At the DFT (PBEsol) level, NbMo₂Se₄ (C2/m) (+3% [001] uniaxial strain, lateral dimensions fixed) shows a D(E) averaged from about 0.2 eV below to about 0.2 eV above EF of 0.542 states/eV per atom, a strain energy per atom of 8.764 meV atom⁻¹ and a uniaxial stress (tension positive) of 5.231 GPa.
According to MACE-MPA-0 (machine-learned potential), Sn₃In (Pm3̄m) has a volume per atom of 27 Å³ per atom.
At the DFT (PBE) level, Hf₂CSi (Pmmn) (P = 3 GPa) shows a D(E) averaged from about 0.2 eV below to about 0.2 eV above EF of 0.261 states/eV per atom.
According to DFT-LDA, AlVSe4 (I-4) (remark: doubtful: it includes the strain energy of another functional's geometry) has a ΔEf of -0.5 eV atom⁻¹.